Calculated properties

r2SCAN+rVV10 gives Ta5AgIn4 (space group P4/mmm) a density of states N(E) averaged over approximately EF ± 0.2 eV of 0.532 states/eV per atom.

DFT-PBEsol predicts that KScNb2O6 (space group I-42m) has a density of states N(E) averaged over approximately EF ± 0.2 eV of 0.602 states/eV per atom.

DFT-r2SCAN predicts that WCrSi3C5 (space group P3m1) (same cell size and shape as WTiSi3C5) has a density of states N(E) averaged over approximately EF ± 0.2 eV of 0.232 states/eV per atom, a spin polarisation near the Fermi level of -2.32 % and a largest atomic spin magnetic moment of 2.325 Bohr magnetons.

DFT (LDA) gives In4AlN4Sb (space group R3m) (-2% biaxial strain in the (0001) plane) a density of states N(E) averaged over approximately EF ± 0.2 eV of 0.166 states/eV per atom.

r2SCAN+rVV10 predicts that HfZr3Ni2Ge2Si2 (space group Cm) (external pressure of 2.5 GPa) has a density of states N(E) averaged over approximately EF ± 0.2 eV of 0.539 states/eV per atom.

HSE06+D3(BJ) predicts that AsSb (space group P21/m) has a density of states N(E) averaged over approximately EF ± 0.2 eV of 0.122 states/eV per atom.

DFT (LDA) gives L12 Fe3Pt (space group Pm-3m) (+1% biaxial strain in the (111) plane) a density of states N(E) averaged over approximately EF ± 0.2 eV of 1.335 states/eV per atom, a ⟨vF⟩ of 2.779 10⁵ m/s, a spin polarisation near the Fermi level of -32.93 % and a largest atomic spin magnetic moment of 2.583 Bohr magnetons. In the lab, unstrained Fe3Pt (ordered fcc, Pm-3m) shows an ordered moment of 2.7 μB (for Fe).

AM05 predicts that alpha-Ta2C (space group P-3m1) has a density of states N(E) averaged over approximately EF ± 0.2 eV of 0.237 states/eV per atom.

DFT (LDA) gives WMn2Al (space group P4/mmm) (on the lattice of WMn2In) a density of states N(E) averaged over approximately EF ± 0.2 eV of 1.049 states/eV per atom, a ⟨vF⟩ of 1.909 10⁵ m/s, a spin polarisation near the Fermi level of -56.49 %, a largest atomic spin magnetic moment of 0.430 Bohr magnetons, an E_MCA (positive: easy axis, negative: easy plane) of -0.115 meV/atom and a uniaxial magnetocrystalline anisotropy constant Ku (positive for easy axis) of -1.353 MJ/m³.

DFT-PBEsol predicts that WPd7Pt (space group Imm2) has a density of states N(E) averaged over approximately EF ± 0.2 eV of 0.771 states/eV per atom.

DFT-PBEsol predicts that hexagonal tantalum heminitride (space group P-31m) ((0001) biaxial strain, ε = +1.5%) has a density of states N(E) averaged over approximately EF ± 0.2 eV of 0.358 states/eV per atom, a strain energy Es of 8.688 meV/atom and a half-trace of the in-plane stress tensor (compression negative) of 7.320 GPa.

DFT (LDA) gives Ir3Ni2 (space group I4/mmm) a density of states N(E) averaged over approximately EF ± 0.2 eV of 1.393 states/eV per atom.

DFT (LDA) gives Sn2Si2CGe3 (space group Cmm2) a density of states N(E) averaged over approximately EF ± 0.2 eV of 0.161 states/eV per atom.

DFT-PBEsol gives Ba2ScC4 (space group I4/mmm) a density of states N(E) averaged over approximately EF ± 0.2 eV of 0.636 states/eV per atom.

r2SCAN-L gives ordered Ta0.5Nb0.5W3 (space group P4/mmm) ((001) biaxial strain, ε∥ = +3%, ε⊥ = 0) (remark: doubtful: the k-mesh, or the interpolation on it, may be too coarse) a density of states N(E) averaged over approximately EF ± 0.2 eV of 0.396 states/eV per atom.

DFT-HSE06 predicts that HfRh4In2Si (space group P4/mmm) has a density of states N(E) averaged over approximately EF ± 0.2 eV of 0.351 states/eV per atom.

rev-vdW-DF2 gives Fe5Pt4Ni (space group P4/mmm) (uniaxial strain ε = +1.5% along [001]) a density of states N(E) averaged over approximately EF ± 0.2 eV of 0.678 states/eV per atom, a spin polarisation near the Fermi level of -39.46 % and a largest atomic spin magnetic moment of 2.798 Bohr magnetons.

DFT-PBEsol predicts that LaHfP2 (space group R-3m) has a density of states N(E) averaged over approximately EF ± 0.2 eV of 0.366 states/eV per atom, a ⟨vF⟩ of 6.478 10⁵ m/s, a G_VRH of 65.55 GPa, a VRH-averaged elastic modulus E of 164.7 GPa, an elastic stiffness c11 of 189.3 GPa and an elastic stiffness c12 of 54.42 GPa.

DFT-PBEsol gives Y2Co5As2 (space group P4/mmm) (on the lattice of Y2Co5P2) a density of states N(E) averaged over approximately EF ± 0.2 eV of 0.719 states/eV per atom, a spin polarisation near the Fermi level of -19.20 %, a largest atomic spin magnetic moment of 0.441 Bohr magnetons, an E_MCA (positive: easy axis, negative: easy plane) of -0.021 meV/atom, a uniaxial magnetocrystalline anisotropy constant Ku (positive for easy axis) of -0.244 MJ/m³ and an element-resolved orbital moment for the most magnetic element of 0.009 Bohr magnetons.

OFR2 predicts that In2AlSb3 (space group I4/mmm) has a density of states N(E) averaged over approximately EF ± 0.2 eV of 0.600 states/eV per atom.

DFT-PBEsol gives Ti2CrIr2CuGa2 (space group P-4m2) (uniaxial strain ε = +1.5% along [100]) a density of states N(E) averaged over approximately EF ± 0.2 eV of 0.517 states/eV per atom, a spin polarisation near the Fermi level of -41.40 %, a largest atomic spin magnetic moment of 1.352 Bohr magnetons, a strain energy Es of 1.832 meV/atom and an axial stress under uniaxial loading (tensile positive) of 3.134 GPa.

rev-vdW-DF2 predicts that Ta3NiGe2Si2 (space group Pmm2) has a density of states N(E) averaged over approximately EF ± 0.2 eV of 0.384 states/eV per atom.

DFT-r2SCAN gives Eu2Zn7Al (space group P-4m2) (uniaxial strain ε = +1% along [110]) (remark: doubtful) a density of states N(E) averaged over approximately EF ± 0.2 eV of 0.945 states/eV per atom.

GAM gives HfTiMoPd (space group P4mm) ((001) biaxial strain, ε = +3.6%) a density of states N(E) averaged over approximately EF ± 0.2 eV of 0.830 states/eV per atom, a ⟨vF⟩ of 3.419 10⁵ m/s, a strain energy Es of 35.84 meV/atom and a half-trace of the in-plane stress tensor (compression negative) of 9.186 GPa.

DFT (LDA) gives vanadium(IV) selenide (space group P42/mnm) a density of states N(E) averaged over approximately EF ± 0.2 eV of 0.921 states/eV per atom and a largest atomic spin magnetic moment of 0.000 Bohr magnetons.

DFT (LDA) gives Fe3Pt2Pd5 (space group P4/mmm) a density of states N(E) averaged over approximately EF ± 0.2 eV of 0.892 states/eV per atom, a spin polarisation near the Fermi level of -32.10 % and a largest atomic spin magnetic moment of 2.938 Bohr magnetons.

DFT-PBEsol predicts that BaSrAu3Pb4As (space group Pmm2) (on the lattice of BaSrAu3Al4As) (remark: doubtful) has a density of states N(E) averaged over approximately EF ± 0.2 eV of 0.320 states/eV per atom.

DFT-PBEsol predicts that Hf3TiPt6 (space group Amm2) has a density of states N(E) averaged over approximately EF ± 0.2 eV of 0.508 states/eV per atom.

r2SCAN-L predicts that TiCoPtAl (space group Pmma) has a density of states N(E) averaged over approximately EF ± 0.2 eV of 0.660 states/eV per atom.

r2SCAN+rVV10 predicts that GePbC (space group P-3m1) has a density of states N(E) averaged over approximately EF ± 0.2 eV of 0.155 states/eV per atom.

DFT-r2SCAN predicts that Y2Pt4ZnGa3 (space group P-4m2) (uniaxial strain ε = -3.6% along [110]) has a density of states N(E) averaged over approximately EF ± 0.2 eV of 0.397 states/eV per atom, a strain energy Es of 11.22 meV/atom and an axial stress under uniaxial loading (tensile positive) of -5.685 GPa.

r2SCAN+rVV10 gives Zr2TiSe3Te3 (space group P3m1) (at 4.5 GPa) a density of states N(E) averaged over approximately EF ± 0.2 eV of 0.275 states/eV per atom.